DFT results

With GGA-PBE, we obtain for orthorhombic Ga2Pd3Pt3 (space group #69) (remark: doubtful) a density of states N(E) averaged over approximately E_F ± 0.4 eV of 0.725 states/eV per atom.
Calculations on a hafnium substitutional on niobium (Hf_Nb) in A15 AlNb3 (1 of 24 replaced) with r²SCAN yield a unit-cell parameter a of 5.192 Å, a doped-site bond distance d_avg, averaged over the 14 nearest neighbours of 3.045 Å and a per-atom volume change ΔV/V_0 of 0.811 %.
With MACE-MPA-0 (machine-learned potential), we obtain for the (10-10) surface plane of GaN (t_film = 8.3 Å) a specific surface energy of 1.49 J/m².
Calculations on tetragonal NiRuSi4 (space group #123) with SevenNet-l3i5 (machine-learned potential) (remark: doubtful: it relaxed to a cell whose proportions differ from the given one's by over 8%) yield a formation enthalpy of -0.39 eV atom⁻¹.
As measured, NiMnSb (F-43m) has an ordered moment of 3.85 μB (half-Heusler, for Mn, spin moment only, XMCD sum rules). Calculations on half-Heusler NiMnSb (space group F-43m) with LAK yield a density of states N(E) averaged over approximately E_F ± 0.4 eV of 0.324 states/eV per atom, a spin polarization ratio near the Fermi energy of 49.07 % and a maximum atom-resolved spin moment of 4.022 Bohr magnetons.
Calculations on monoclinic AsNbP (space group #12) with PET-OMat-S+D3(BJ) (machine-learned potential) yield a minimum optical phonon frequency ω_min at the Γ point (imaginary modes negative) of 144.9 1/cm.
Calculations on Sr4AlGa3Ge4 (space group P-6m2) with PBEsol+D3(BJ) yield a density of states N(E) averaged over approximately E_F ± 0.4 eV of 0.411 states/eV per atom.
With PET-OMAD-S (machine-learned potential), we obtain for a neutral phosphorus vacancy (V_P) (site 2 of 2) in rhombohedral AsGa5N2P2 (space group #160) (pure-element reservoirs, 40-atom supercell) a formation enthalpy of 2.19 eV.
With GGA-PBE, we obtain for the (110) surface plane of cubic CrGe2Mn (space group #225) (t_film = 8.2 Å) (remark: doubtful: it includes the strain energy of another functional's geometry) a specific surface energy of 0.46 J/m².
Calculations on monoclinic ordered In0.25Al0.75As (space group #9) with PBE+D3(BJ) yield a direction-averaged hole mass m_h (harmonic mean) of 0.206 m₀.
Calculations on a neutral nitrogen vacancy (V_N) (site 3 of 4) in triclinic ordered Ta0.5Nb2.5CN2 (space group #1) (pure-element reservoirs, 24-atom supercell) with SCAN (remark: doubtful: it includes the strain energy of another functional's geometry) yield a formation enthalpy of 2.67 eV.
Calculations on the (11-20) surface plane of rhombohedral ordered Cd0.4Zn0.6S0.6Se0.4 (space group #160) (t_film = 5.9 Å) with PET-OMat-S (machine-learned potential) yield a specific surface energy of 0.33 J/m².
Calculations on Sn2AsI (space group R-3m) with PET-MAD-S 1.6 (machine-learned potential) (remark: without LO-TO splitting) yield a top zone-centre optical mode of 138 1/cm.
With GGA-PBE, we obtain for a neutral palladium vacancy (V_Pd) in beta-MgPd3 (space group #221) (supercell size: 32 atoms) (remark: doubtful) a density of states N(E) averaged over approximately E_F ± 0.4 eV of 0.785 states/eV per atom.
Calculations on Ga2AlAs2Sb (space group I-4m2) with PET-OMAD-S (machine-learned potential) yield a modulus of rigidity (Hill average) of 33.20 GPa, a Hill Young's modulus E_H of 83.69 GPa, an elastic constant C11 of 108.5 GPa, an elastic constant C12 of 23.95 GPa, an elastic constant C13 of 43.65 GPa and an elastic constant C33 of 84.74 GPa.
With rev-vdW-DF2, we obtain for a two-dimensional structure of rhombohedral B2CTe (space group #160) (4L) a cleavage energy of 0.64 J/m².